First-principles data

When [Ni(OH)2(H2O)4]⁺ dissolved in water (octahedral structure, 2S + 1 = 2) is calculated with ωB97M-V/SMD//B3LYP-D4 with no outer waters, the minimum Ni–OH Wiberg bond order is 0.55, the largest Wiberg index between nickel and any coordinated OH⁻ is 0.56, the lowest Ni–H2O bond order (Wiberg) is 0.16 and the Ni–H₂O Wiberg bond order (highest value) is 0.20.